1. trigonal lanthanum yttrium oxide (space group No. 164), F_{O} center (next to 4 Y), 16.7% F: GGA-PBE (remark: doubtful) net spin magnetic moment per cell 0.001 μ_B, largest on-site spin moment 0.000 μ_B
2. Ni2GeSi, slab cut parallel to the (001) plane, about 12 Å thick (on the ordered crystal's own axes), with Hf for the outermost Ge: r²SCAN DOS near EF (about ±0.2 eV) 0.467 states/eV per atom
3. TiCu2, slab cut parallel to the (001) plane, about 9 Å thick (on the ordered crystal's own axes), with Ru for the outermost Cu: optB88-vdW DOS near EF (about ±0.2 eV) 0.838 states/eV per atom
4. cubic Sc4Co7Ge6 (space group No. 229), neutral V_{Ge} center, 34-atom cell: DFT-LDA DOS near EF (about ±0.4 eV) 0.732 states/eV per atom